Simulation summary

| crystal | space group | functional | result | measured |
|---|---|---|---|---|
| PbFCl-type BaIF | - | rev-vdW-DF2 | calculated density 5.50 g cm⁻³; ΔE vs. competing phases -65 meV/atom | BaIF (P4/nmm): density = 5.45 g/cm³ (Eu-doped) |
| Ag3SbTe3 | R-3 | r2SCAN+rVV10 | shear modulus of elasticity 18 GPa; Young's modulus 47 GPa | - |
| NiGa2O4 (nickel gallium oxide) | Imma | r2SCAN+U | calculated density 6.16 g cm⁻³; ΔE vs. competing phases 6 meV/atom | - |
| LiBiO2 (lithium bismuth oxide) | P4mm | hybrid DFT (HSE06) | theoretical bandgap 2.30 eV | - |
| Cs3CuAu2Sb2 | C2/m | hybrid DFT (HSE06) | theoretical bandgap 1.78 eV | - |
| RbK2Cu3P2 (rubidium potassium copper phosphide) | R-3m | HSEsol | ΔE_f -0.39 eV atom⁻¹ | - |
| SnO | P-43m | DFT (PBE) | magnetization M 0.00 μ_B/atom | - |
| half-Heusler HfCoSb | F-43m | DFT (r2SCAN) | calculated density 10.89 g cm⁻³; ΔE vs. competing phases -258 meV/atom; E_coh 5.24 eV atom⁻¹ | - |
| KNH2 | P21/m | r2SCAN+rVV10 | magnetization M 0.00 μ_B/atom | - |
| Cr-Mn compound CrMn | Fd-3m | DFT (r2SCAN) | mean atomic volume 14.2 Å³ per atom | - |
| LiNi3Ga2O8 (lithium nickel gallium oxide) | R-3m | DFT (r2SCAN) | maximum local magnetic moment 0.86 Bohr magnetons; saturation magnetization 0.26 T; energetic preference for ferromagnetism over the lowest-lying alternative ordering 4 meV per magnetic atom | - |
| K2TlAgF6 (potassium thallium silver fluoride) | Fm-3m | DFT (r2SCAN) | ΔE_f -2.24 eV atom⁻¹ | - |
| Co2SbOF5 | P-1 | r2SCAN+U | magnetization M 0.00 μ_B/atom | - |
| Ni2O(OH)3 | C2/m | DFT (r2SCAN) | ΔE_f -1.06 eV atom⁻¹ | - |
| L12 Mn3Ir | Pm-3m | DFT (r2SCAN) | calculated density 10.66 g cm⁻³; E_coh 4.57 eV atom⁻¹; total DOS at the Fermi energy 0.37 per eV per atom | density = 11070 kg/m³ (L12 (AuCu3 type)) |
| Cu2O(SeO3) | R3m | DFT (r2SCAN) | mean atomic volume 13.2 Å³ per atom | - |